r2SCAN+rVV10 gives Tl2Hg2ZnS4 in C2/c, No. 15 an E_f of -0.44 eV per atom.
r2SCAN+rVV10 predicts that the Ba3Bi2O(130) surface in Cmcm, No. 63 has a specific surface energy of 0.50 J/m2.
r²SCAN predicts that Y2Sc3Se5 in R-3m, No. 166 has a volumetric mass density of 5.38 g/cm^3, an E_compound − E_competing phases of 22 meV per atom, a cohesive energy (E_coh) of 5.18 eV per atom and a density of states at the Fermi level of 0.53 per eV per atom.
HSE gives Pb2Bi2O7 in Cc, No. 9 a calculated E_g^dir of 1.71 eV.
perturbation theory (r2SCAN) predicts that NaYSnTe3 in C2/m, No. 12 (temperature: 600, bands: hse06, carriers: holes, doping: 19) has a clamped-ion permittivity ε_∞ used for AMSET transport calculations of 14.5.
r²SCAN gives MgCu4Sb2 in P4/mmm, No. 123 a volumetric mass density of 7.19 g/cm^3, an E_compound − E_competing phases of 200 meV per atom, a cohesive energy (E_coh) of 3.14 eV per atom and a density of states at the Fermi level of 0.17 per eV per atom.
r2SCAN+rVV10, from the optical spectrum gives Mg4Cu3ZnGe4 in P-43m, No. 215 an intraband plasma energy ħω_p of 6.12 eV.
linear response in PBEsol gives MgAl4Ti5N10 in P3m1 an electron-phonon coupling constant λ of 0.84.
r²SCAN gives BeS2 in Pa-3, No. 205 a TDDFT absorption depth at 30.4 nm of 302.7 nm, a TDDFT absorption depth at 58.4 nm of 11.6 nm, a TDDFT reflectance at 30.4 nm of 0.51 %, a TDDFT reflectance at 58.4 nm of 27.4 % and a ratio of the absorption depth at 30.4 nm to that at 58.4 nm of 26.2.
derived from AMSET without the carriers' screening of phonons (r2SCAN's bands fitted to HSE06's, with spin-orbit coupling), and from the phonons' Boltzmann equation (r2SCAN) gives CdZn2Sb3 in P2_1/c, No. 14 (temperature: 300) a peak p-type ZT at 600 K with the lattice thermal conductivity scaled from 300 K of 1.22.
r²SCAN predicts that MgCd2ZnO4 in Imma, No. 74 has a LTC in the direction of easiest heat flow at 300 K from the phonon Boltzmann equation at the r2SCAN level of 5.26 W m-1 K-1.
HSE gives LiCrV2S4 in P3m1, No. 156 a calculated E_g^dir of 0.27 eV.